{"formula": "CH2CH2OH on Ru(0001) with 0.6 p-cymene nm⁻² preadsorbed", "case": "1.59 nm² cell, cymene: p-cymene", "xc": "optB88-vdW//rev-vdW-DF2", "remark": "the same calculation in rev-vdW-DF2 missed its lab check on clean surfaces; the clean surface's cell may differ in width", "shift in adsorption energy vs. the clean surface (positive if weaker) [eV]": 0.11}
{"formula": "COOH adsorbed on Mo(321) precovered with 2.4 (Cp) per nm²", "case": "1.67 nm² cell", "xc": "optB88-vdW//rev-vdW-DF2", "remark": "the same calculation in rev-vdW-DF2 missed its lab check on clean surfaces; the layer has a lower arrangement that the search missed; the clean surface's cell may differ in width", "shift in adsorption energy vs. the clean surface (positive if weaker) [eV]": 0.30}
{"formula": "Rh(acac)(CO)2 adsorbed on Rh(211) precovered with 4.5 Si per nm²", "case": "1.78 nm² cell, acac: acetylacetonate", "xc": "RPBE//rev-vdW-DF2", "remark": "the same calculation in rev-vdW-DF2 missed its lab check on clean surfaces; an adsorbed state may be short-lived", "shift in adsorption energy vs. the clean surface (positive if weaker) [eV]": 0.96}
{"formula": "Mo((CH3)3CN)2(N(CH3)2)2 adsorbed on Si-terminated tetragonal MoSi2(112) precovered with 4.8 Cl per nm²", "case": "A = 1.65 nm²", "xc": "optB88-vdW//rev-vdW-DF2", "remark": "the same calculation in rev-vdW-DF2 missed its lab check on clean surfaces; the surface itself rearranges; the layer rearranges into a higher form than its reference, and a lower one may exist; it binds differently on the clean surface", "shift in adsorption energy vs. the clean surface (positive if weaker) [eV]": 1.38}